Ba2Al2S5 (#15), start: r²SCAN / G₀W₀@r²SCAN / smallest direct energy gap from single-shot GW with r²SCAN orbitals and eigenvalues 5.29 eV / offset of the smallest direct gap above the band gap in G0W0 starting from r2SCAN 0.12 eV
PtSbAs (Pca21) / r²SCAN+rVV10 / enthalpy of formation -0.5 eV per atom